Computed values

α-cristobalite SiO2(101) with 4.9 single silanols per nm², band of the C-H stretch of CH bonded to two C and Ru (5 modes per cell) at the reacting site before the step O-Ru(C5H5)(CO)2* + H2O → O-Ru(OH)(CO)2* + CpH (earlier: RuCpEt(CO)2 binds at O-H and loses Et as C2H6), 1.6 nm² cell by GGA-PBEsol → mean length of the stretching bonds 1.091 Å